InGaZnO<sub>4</sub> in a low-density amorphous state at 5.53 g/cm³, O atom (neighbours Ga at 1.87 Å (which has 5 O), Zn at 1.92 Å (5 O), Ga at 1.93 Å (5 O)), defect-free, quenched sample 2, 1 eV broadening, energy scale calibrated to ZnO's measured peak by r2SCAN with half a core hole (remark: such values missed their lab check; a learned potential made the glass) → photon energy at which the O K-edge absorption cross section first reaches 0.25 Mb 532.44 eV, center of gravity of the O K-edge absorption from 528 to 548 eV 539.17 eV, X-ray absorption peak energy E<sub>p</sub> (O K edge, 1st of 3 peaks) 534.7 eV, energy position of oxygen K-edge XANES peak 2 of 3 539.2 eV, O K-edge absorption peak energy (3rd of 3 peaks) 545.3 eV
a-InGaZnO (In:Ga:Zn = 5:1:6), O atom (neighbours Zn at 1.94 Å (which has 4 O), In at 2.16 Å (6 O), In at 2.20 Å (5 O)), defect-free, quenched sample 1, 1 eV broadening, energy scale calibrated to ZnO's measured peak by LAK with a full core hole on r2SCAN geometries (remark: such values missed their lab check; a learned potential made the glass) → photon energy at which the O K-edge absorption cross section first reaches 0.25 Mb 530.89 eV, center of gravity of the O K-edge absorption from 528 to 548 eV 538.19 eV, X-ray absorption peak energy E<sub>p</sub> (O K edge, 1st of 5 peaks) 532.7 eV, energy position of oxygen K-edge XANES peak 2 of 5 536.0 eV, O K-edge absorption peak energy (3rd of 5 peaks) 538.6 eV, energy of the 4th of 5 peaks in the oxygen K-edge X-ray absorption spectrum 542.6 eV
a-InGaZnO (In:Ga:Zn = 5:1:3), O atom (neighbours Zn at 1.91 Å (which has 4 O), In at 2.10 Å (5 O), Zn at 2.19 Å (5 O), In at 2.34 Å (6 O)), defect-free, quenched sample 4, 1 eV broadening, energy scale calibrated to ZnO's measured peak by r2SCAN with a full core hole (remark: such values missed their lab check; a learned potential made the glass) → photon energy at which the O K-edge absorption cross section first reaches 0.25 Mb 531.38 eV, center of gravity of the O K-edge absorption from 528 to 548 eV 538.47 eV, X-ray absorption peak energy E<sub>p</sub> (O K edge, 1st of 4 peaks) 534.5 eV, energy position of oxygen K-edge XANES peak 2 of 4 539.3 eV, O K-edge absorption peak energy (3rd of 4 peaks) 541.9 eV, energy of the 4th of 4 peaks in the oxygen K-edge X-ray absorption spectrum 543.8 eV
non-crystalline Ga<sub>2</sub>O<sub>3</sub>, O atom (neighbours Ga at 1.86 Å (which has 5 O), Ga at 1.90 Å (5 O), Ga at 1.91 Å (4 O)), defect-free, quenched sample 1, 1 eV broadening, energy scale calibrated to ZnO's measured peak by LAK with a full core hole on r2SCAN geometries (remark: such values missed their lab check; a learned potential made the glass) → photon energy at which the O K-edge absorption cross section first reaches 0.25 Mb 532.87 eV, center of gravity of the O K-edge absorption from 528 to 548 eV 539.23 eV, X-ray absorption peak energy E<sub>p</sub> (O K edge, 1st of 3 peaks) 534.4 eV, energy position of oxygen K-edge XANES peak 2 of 3 538.1 eV, O K-edge absorption peak energy (3rd of 3 peaks) 542.7 eV
amorphous In-Ga-Zn oxide (In:Ga:Zn = 4:2:3), O atom (neighbours Zn at 1.94 Å (which has 4 O), Ga at 2.06 Å (5 O), Zn at 2.12 Å (5 O), In at 2.30 Å (5 O); 3.25 Å from the defect) at an O vacancy (charge 0; the missing O was bonded to 3 In and 1 Zn; nearest metals In at 1.8 Å, Zn at 1.8 Å, In at 2.5 Å, In at 3.1 Å and Zn at 3.6 Å), 1 eV broadening, energy scale calibrated to ZnO's measured peak by LAK with a full core hole on r2SCAN geometries (remark: such values missed their lab check; a learned potential made the glass) → photon energy at which the O K-edge absorption cross section first reaches 0.25 Mb 531.36 eV, center of gravity of the O K-edge absorption from 528 to 548 eV 538.40 eV, X-ray absorption peak energy E<sub>p</sub> (O K edge, 1st of 2 peaks) 534.2 eV, energy position of oxygen K-edge XANES peak 2 of 2 541.9 eV
a-InGaZnO (In:Ga:Zn = 3:1:1), O atom (neighbours In at 2.06 Å (which has 6 O), In at 2.15 Å (5 O), In at 2.19 Å (5 O)), defect-free, quenched sample 2, 1 eV broadening, energy scale calibrated to ZnO's measured peak by r2SCAN with a full core hole (remark: such values missed their lab check; a learned potential made the glass) → photon energy at which the O K-edge absorption cross section first reaches 0.25 Mb 530.81 eV, center of gravity of the O K-edge absorption from 528 to 548 eV 538.33 eV, X-ray absorption peak energy E<sub>p</sub> (O K edge, 1st of 3 peaks) 532.2 eV, energy position of oxygen K-edge XANES peak 2 of 3 538.5 eV, O K-edge absorption peak energy (3rd of 3 peaks) 542.0 eV
a-InGaZnO (In:Ga:Zn = 10:1:1), O atom (neighbours In at 2.10 Å (which has 5 O), In at 2.10 Å (5 O), In at 2.19 Å (6 O)), defect-free, quenched sample 2, 1 eV broadening, energy scale calibrated to ZnO's measured peak by LAK with a full core hole on r2SCAN geometries (remark: such values missed their lab check; a learned potential made the glass) → photon energy at which the O K-edge absorption cross section first reaches 0.25 Mb 531.12 eV, center of gravity of the O K-edge absorption from 528 to 548 eV 537.98 eV, X-ray absorption peak energy E<sub>p</sub> (O K edge, 1st of 4 peaks) 533.1 eV, energy position of oxygen K-edge XANES peak 2 of 4 535.8 eV, O K-edge absorption peak energy (3rd of 4 peaks) 537.9 eV, energy of the 4th of 4 peaks in the oxygen K-edge X-ray absorption spectrum 544.7 eV
amorphous In-Ga-Zn oxide (In:Ga:Zn = 2:1:2), O atom (neighbours Zn at 1.94 Å (which has 4 O), Ga at 1.96 Å (5 O), Zn at 2.03 Å (6 O), Zn at 2.07 Å (5 O)), defect-free, quenched sample 3, 1 eV broadening, energy scale calibrated to ZnO's measured peak by LAK with a full core hole on r2SCAN geometries (remark: such values missed their lab check; a learned potential made the glass) → photon energy at which the O K-edge absorption cross section first reaches 0.25 Mb 532.45 eV, center of gravity of the O K-edge absorption from 528 to 548 eV 538.69 eV, X-ray absorption peak energy E<sub>p</sub> (O K edge, 1st of 2 peaks) 534.7 eV, energy position of oxygen K-edge XANES peak 2 of 2 539.8 eV
amorphous InZnO_x (In/Zn = 1/1), O atom (of a hydroxyl; neighbours Zn at 1.96 Å (which has 5 O), Zn at 2.05 Å (4 O), In at 2.25 Å (5 O); H at 0.976 Å; 0.98 Å from the defect) at interstitial H (charge +1; as a hydroxyl; nearest metals Zn at 2.3 Å, Zn at 2.5 Å, In at 2.7 Å, Zn at 2.7 Å and In at 2.9 Å), 1 eV broadening, energy scale calibrated to ZnO's measured peak by r2SCAN with a full core hole (remark: such values missed their lab check; a learned potential made the glass; includes a lasting rearrangement of the glass) → photon energy at which the O K-edge absorption cross section first reaches 0.25 Mb 533.90 eV, center of gravity of the O K-edge absorption from 528 to 548 eV 539.37 eV, X-ray absorption peak energy E<sub>p</sub> (O K edge, 1st of 2 peaks) 537.4 eV, energy position of oxygen K-edge XANES peak 2 of 2 544.2 eV
a-InGaZnO (In:Ga:Zn = 4:1:1), O atom (of a hydroxyl; neighbours In at 2.13 Å (which has 5 O), In at 2.25 Å (6 O), In at 2.53 Å (6 O); H at 0.978 Å; 0.98 Å from the defect) at interstitial H (charge +1; as a hydroxyl; nearest metals In at 2.4 Å, In at 2.6 Å, In at 2.7 Å, Zn at 2.7 Å and In at 3.1 Å), 1 eV broadening, energy scale calibrated to ZnO's measured peak by r2SCAN with half a core hole (remark: such values missed their lab check; a learned potential made the glass) → photon energy at which the O K-edge absorption cross section first reaches 0.25 Mb 532.99 eV, center of gravity of the O K-edge absorption from 528 to 548 eV 539.76 eV, X-ray absorption peak energy E<sub>p</sub> (O K edge, 1st of 3 peaks) 535.5 eV, energy position of oxygen K-edge XANES peak 2 of 3 538.9 eV, O K-edge absorption peak energy (3rd of 3 peaks) 545.4 eV
a-InGaZnO (In:Ga:Zn = 2:2:1), mean spectrum of 8 random O atoms, defect-free, quenched sample 3, 1 eV broadening, energy scale calibrated to ZnO's measured peak by LAK with a full core hole on r2SCAN geometries (remark: such values missed their lab check; a learned potential made the glass) → photon energy at which the O K-edge absorption cross section first reaches 0.25 Mb 531.60 eV, center of gravity of the O K-edge absorption from 528 to 548 eV 538.43 eV, X-ray absorption peak energy E<sub>p</sub> (O K edge, 1st of 2 peaks) 533.5 eV, energy position of oxygen K-edge XANES peak 2 of 2 538.3 eV
a-InGaZnO (In:Ga:Zn = 1:3:6), O atom (neighbours Zn at 1.92 Å (which has 4 O), Zn at 1.98 Å (4 O), In at 2.03 Å (5 O)), defect-free, quenched sample 4, rearranged to a lower form, 1 eV broadening, energy scale calibrated to ZnO's measured peak by LAK with a full core hole on r2SCAN geometries (remark: such values missed their lab check; a learned potential made the glass) → photon energy at which the O K-edge absorption cross section first reaches 0.25 Mb 531.22 eV, center of gravity of the O K-edge absorption from 528 to 548 eV 538.42 eV, X-ray absorption peak energy E<sub>p</sub> (O K edge, 1st of 4 peaks) 532.8 eV, energy position of oxygen K-edge XANES peak 2 of 4 536.6 eV, O K-edge absorption peak energy (3rd of 4 peaks) 542.5 eV, energy of the 4th of 4 peaks in the oxygen K-edge X-ray absorption spectrum 546.0 eV